DFT results

Formula; Space group; System; Method; Remark; Result
TiAl3; I4/mmm, #139; Mg diffusion by exchange with a vacancy, on the Al sublattice, in a pair with one Al vacancy; RPBE on r2SCAN geometries; "not checked against measurements; an upper bound; activation energies built on it missed their lab check"; "migration barrier within the (001) plane 1.18 eV; upper bound on the barrier to 3D long-range migration, Em 1.61 eV; highest saddle-point energy for solute jumps, relative to the most stable solute–vacancy pair 0.91 eV"
a 2-atom Cu cluster on monolayer WS2; -; lowest form found, unreacted with the surface; r2SCAN+rVV10; this method missed its lab check; "−E_form per atom of the adsorbed cluster, relative to isolated adatoms (positive = stable) 0.45 eV; detachment energy of one atom to an isolated adatom 0.89 eV; ΔE per atom relative to bulk metal 2.24 eV; average binding energy per atom of the supported cluster, free-atom reference (positive = bound) 1.89 eV"
rearranged form of fluorinated β-Ga2O3(010), with terminal F and bridging F, after replacing 2.2 O per nm² by 2 F each; -; 1.37 nm² supercell; r2SCAN+rVV10; "a rebuilt layer, which a real surface needn't reach; from a provisional projection"; "ICOHP_avg of unbroken back bonds to F and O (pre-modification, surface Ga that bonds to 1 added F) -4.69 eV; avg. ICOHP of intact Ga–F/Ga–O back bonds, after modification, surface Ga with 1 added F -4.72 eV"
wurtzite AlN with silicon substituted on 6.25% of cation sites and a compensating cation-vacancy concentration of 2.08% of cation sites; -; (0001) film, -3% epitaxial strain, one Al44Si3N48 SQS supercell; r2SCAN+rVV10; this method missed its lab check; squared thickness-mode coupling factor k_t² 2.9 %
an antiparallel bilayer of Bi2Se3 on InSe sliding from AbbA BaCbA to AbbA CbAcB stacking; -; sites lettered from the bottom, anions in capitals, strained to a common lattice; rev-vdW-DF2; not checked against measurements; "in-plane lattice parameter a 4.094 angstrom; change in the vacuum-to-vacuum electric potential difference, top minus bottom -24.5 mV; switchable 2D polarization (half the absolute change in out-of-plane dipole moment per unit area) 0.108 pC/m"
4H-SiC(0001), with one H on each top Si atom, after adsorbing 12.2 H per nm²; -; 0.98 nm² cell; r2SCAN+rVV10; "a rebuilt layer, which a real surface needn't reach; on the hexagonally stacked one of this polytype's two terraces; this method missed its lab check on level shifts"; ΔE_vac vs. the unmodified surface (referenced to the potential deep in the slab) -0.33 eV
alpha-quartz SiO2; P3221; C on Si's site next to a vacancy of O, charge -2, atom: Si with 3 O at 1.66 to 1.71 Å and 1 C at 1.82 Å, 1.3 Å from the defect; r2SCAN ΔSCF; "such values missed their lab check; the frozen core may make Si's shifts 10 to 20% too large"; "EB(Si 2p) − EB(Si 2p, perfect crystal) -3.26 eV; initial-state component of the silicon 2p XPS chemical shift, referenced to the defect-free host -2.61 eV; final-state term of the Si 2p CLS (referenced to the defect-free bulk) -0.65 eV"
bare AlN(10-10); -; "N atom (bonded to 2 H and C, and to Al of the surface; donating an H bond to N) of intact adsorbed aniline, coverage 1.08 per nm²"; r2SCAN ΔSCF on r2SCAN+rVV10 geometries; its lab check passed, but had no case like this; "N 1s XPS binding energy referred to the vacuum level of the surface before adsorption and calibrated to a single measured peak 405.79 eV; binding energy offset of the nitrogen 1s photoemission peak from the substrate's own peak 4.68 eV; initial-state part of BE(N 1s) − BE(substrate N 1s) 3.66 eV; N 1s final-state shift vs. the substrate line 1.02 eV"
heavily silicon-doped InP (F-43m, 1.2×10²¹ dopant atoms/cm³ on 6.25% of the indium sites); -; periodic doping, neutral charge state, lattice vectors held at pristine r2SCAN+rVV10 values, SOC off; HSE06 on r2SCAN geometries; this method missed its lab check; calculated Eg(doped) − Eg(undoped), taken between host-like band edges -0.121 eV
Cl substituting for Al at the metastable form of the coincidence interface of Al3Sc(111) with N-terminated wurtzite AlN(000-1); -; one solute atom per 1.16 nm², matched at 4:13 surface cells, rotated by 13.9°, AlN strained by 3.2% and 3.2%; DFT (r2SCAN); "not checked against measurements; an idealized interface, with no sites tried inside the AlN; the clean interface may be only metastable; the solute relaxes over 1 Å off that site"; ΔE_seg for the lowest-energy segregation site, bulk Al3Sc substitutional reference (negative = attractive) -2.52 eV
C15 ScIr2; Fd-3m; r2SCAN structure; DFT (PBEsol); the lattice has imaginary phonons at 295 K in one or more functionals; average Fermi velocity 3.05 ×10⁵ m/s
TiSi2O6 with an amorphous structure; -; reaction Ti-O + H2O → Ti-OH + H-O of one molecule with one Ti-O bond, at one 1.79 Å bond picked as typical, with the attacked Ti bonded to 4 O, and the leaving O to 1 Si and 1 Ti at an angle of 165° to the bond, at the transition state; r2SCAN+rVV10; "a learned potential made the glass; other bonds change too; the attacked bond doesn't fully break"; "ν_imag (rest of the glass frozen) 207 cm^-1; Ti–O distance for the scissile bond (attacked to departing atom) 2.13 angstrom; r(Ti_attacked–O_molecule) 1.84 angstrom; distance between the attacking molecule's oxygen and the transferring hydrogen 1.78 angstrom; distance d(O–H) between the leaving and transferred atoms 1.00 angstrom"
amorphous oxide with a metal composition of In:Ga:Zn = 1:3:6; -; "In atom (with a share of the trapped electrons; neighbours O at 2.16, 2.18, 2.24 and 2.43 Å; nearest metal Zn at 2.60 Å; 5.08 Å from the defect) at interstitial H (charge -1; as a hydroxyl; nearest metals Zn at 2.4 Å, Ga at 2.4 Å, Zn at 2.6 Å, Ga at 2.9 Å and Zn at 3.2 Å)"; HSE06 on r2SCAN geometries; "such values missed their lab check, which had only other elements; a learned potential made the glass; it may ionize in a larger cell; metals trap two of the electrons, and in HSE06 such forms are almost never as stable as charge +1"; "QCC C_Q for In-115 -420 MHz; electric field gradient asymmetry parameter 0.07"
bare (111)-oriented Cu; -; "band of the C-C stretch of CH bonded to two C (mixed with the bend of CH bonded to two C; the 3rd highest in wavenumber of 3 such; one mode per cell) at the reacting site after the step aniline → NHPh* + H* (aniline dissociates at a bond to H), 0.9 nm² surface cell"; rev-vdW-DF2; "not checked against measurements; the product may have lower forms"; infrared intensity I⊥ (per cell, field perpendicular to the surface plane) 0.2 km/mol
NbAs; I41md; free-standing 0.59 nm thick (001) film, 4 atomic layers, unlike faces with the top one Nb-terminated, with 8.3 F atoms/nm² adsorbed in an ordered layer on the top face; DFT (r2SCAN); magnetic here, unlike the bulk, perhaps spuriously; "geometry-optimised interlayer separation (layers 1 and 2 from the top) 1.033 angstrom; geometry-optimised interlayer separation (layers 2 and 3 from the top) 1.965 angstrom; geometry-optimised interlayer separation (layers 3 and 4 from the top) 1.027 angstrom"
BuPO3H2 adsorbed on bare Cu2O(111); -; molecular adsorption, coverage 0.81 nm⁻²; rev-vdW-DF2//r2SCAN+rVV10; not checked against measurements; adsorption energy (negative if bound) -2.19 eV